When CaMg2H6 (P4/mmm) (+2.4% biaxial strain in the (110) plane) is calculated with DFT-r2SCAN, the elastic strain energy is 4.451 meV/atom and the average in-plane normal stress (+ tensile, − compressive) is 2.449 GPa.
We ran PET-OMat-S (machine-learned potential) on MnCo (Pmma) (+1% biaxial strain in the (001) plane) and found that its elastic strain energy is 2.610 meV/atom and its average in-plane normal stress (+ tensile, − compressive) is 4.123 GPa.
When alpha-As₂Te₃ ([001] axis strained uniaxially by -3%) is calculated with r2SCAN+D3(BJ)+SOC, the elastic strain energy is 3.045 meV/atom and the axial stress under uniaxial loading (tensile positive) is -1.115 GPa.
When antifluorite Li₂Te (Fm3̄m, no. 225) (under biaxial strain of -1.5% in the (001) plane) is calculated with SevenNet-0 (machine-learned potential), the elastic strain energy is 1.280 meV/atom and the average in-plane normal stress (+ tensile, − compressive) is -0.585 GPa.
We ran GFN1-xTB (tight binding) on GaAl₃PAs₃ (Amm2, no. 38) (under biaxial strain of +3% in the (001) plane) and found that its elastic strain energy is 9.701 meV/atom and its average in-plane normal stress (+ tensile, − compressive) is 2.254 GPa.
When KNbO₃ (P4mm, no. 99) ([001] axis strained uniaxially by +2%) is calculated with DFT (LDA), the elastic strain energy is 2.526 meV/atom and the axial stress under uniaxial loading (tensile positive) is 3.268 GPa.
When SrCdCu₄O₆ (Pmm2, no. 25) (under biaxial strain of +2.4% in the (001) plane) is calculated with MACE-MPA-0 (machine-learned potential), the elastic strain energy is 9.192 meV/atom and the average in-plane normal stress (+ tensile, − compressive) is 4.851 GPa.
We ran PET-OMat-S (machine-learned potential) on β1-Cu₃Al ([111] axis strained uniaxially by +1.5%) and found that its elastic strain energy is 2.000 meV/atom and its axial stress under uniaxial loading (tensile positive) is 3.398 GPa.
We ran DFT-r2SCAN on Ga₅N₃As₂ (R3m, no. 160) (under biaxial strain of +1% in the (101̄0) plane) and found that its elastic strain energy is 2.267 meV/atom and its average in-plane normal stress (+ tensile, − compressive) is 2.146 GPa.
When BaMgBiF (P4/nmm, no. 129) (under biaxial strain of +2% in the (001) plane) is calculated with DFT-PBEsol, the elastic strain energy is 3.997 meV/atom and the average in-plane normal stress (+ tensile, − compressive) is 1.201 GPa.
We ran MACE-MPA-0 (machine-learned potential) on Mg₂In₃GaO₈ (R3̄m, no. 166) (under biaxial strain of -2.4% in the (112̄0) plane) and found that its elastic strain energy is 11.04 meV/atom and its average in-plane normal stress (+ tensile, − compressive) is -5.952 GPa.
We ran DFT-r2SCAN on SrCa₄CdSe₆ (C2/m, no. 12) (under biaxial strain of -3.6% in the (010) plane) and found that its elastic strain energy is 23.76 meV/atom and its average in-plane normal stress (+ tensile, − compressive) is -4.192 GPa.
We ran PET-MAD-S 1.6 (machine-learned potential) on SiGe (P2₁, no. 4) ([100] axis strained uniaxially by -2%) and found that its elastic strain energy is 4.028 meV/atom and its axial stress under uniaxial loading (tensile positive) is -3.320 GPa.
When Heusler-type Mn₃Si ([001] axis strained uniaxially by -3.6%) is calculated with DFT-HSE06 (remark: doubtful), the elastic strain energy is 3.273 meV/atom and the axial stress under uniaxial loading (tensile positive) is -3.618 GPa.
We ran DFT-r2SCAN on Sc₃AlN₄ (I4/mmm, no. 139) (under biaxial strain of +1% in the (001) plane, other dimensions fixed) and found that its elastic strain energy is 3.052 meV/atom and its average in-plane normal stress (+ tensile, − compressive) is 4.836 GPa.
When Lu₂RuNi₃ (R3̄m, no. 166) (under biaxial strain of -1.2% in the (101̄0) plane) is calculated with PET-OMat-S (machine-learned potential), the elastic strain energy is 3.194 meV/atom and the average in-plane normal stress (+ tensile, − compressive) is -2.828 GPa.
We ran PET-OMat-S (machine-learned potential) on Sn3Si6C (Imm2) (+3% biaxial strain in the (001) plane, other dimensions held) and found that its elastic strain energy is 19.38 meV/atom and its average in-plane normal stress (+ tensile, − compressive) is 4.391 GPa.
When wurtzite MgSe (under biaxial strain of -4.5% in the (101̄0) plane, other dimensions fixed) is calculated with PBEsol+D3(BJ)+SOC, the elastic strain energy is 38.01 meV/atom and the average in-plane normal stress (+ tensile, − compressive) is -5.710 GPa.
When MnP-type NiSi (Pnma) (-3% uniaxial strain along [001]) is calculated with PET-OMAD-S (machine-learned potential), the elastic strain energy is 3.160 meV/atom and the axial stress under uniaxial loading (tensile positive) is -2.834 GPa.
When delafossite AgAlO₂ (R3̄m, no. 166) (under biaxial strain of +1.6% in the (0001) plane) is calculated with DFT-r2SCAN, the elastic strain energy is 6.271 meV/atom and the average in-plane normal stress (+ tensile, − compressive) is 5.821 GPa.
We ran r2SCAN+D3(BJ) on SiS (Cmc21) (+2% biaxial strain in the (010) plane) and found that its elastic strain energy is 7.075 meV/atom and its average in-plane normal stress (+ tensile, − compressive) is 2.539 GPa.
When ZnMoO₄ (P2₁/c, no. 14) (under biaxial strain of -1% in the (001) plane) is calculated with DFT-PBEsol, the elastic strain energy is 0.318 meV/atom and the average in-plane normal stress (+ tensile, − compressive) is -0.138 GPa.
When hexagonal delafossite YCuO₂ (uniaxial strain ∥ [0001]: +1.6%, transverse dimensions constant) is calculated with PET-OMat-S (machine-learned potential), the elastic strain energy is 3.381 meV/atom and the axial stress under uniaxial loading (tensile positive) is 4.292 GPa.
We ran AM05 on CaCl2-type PtO₂ ([001] axis strained uniaxially by -3%) and found that its elastic strain energy is 10.64 meV/atom and its axial stress under uniaxial loading (tensile positive) is -10.18 GPa.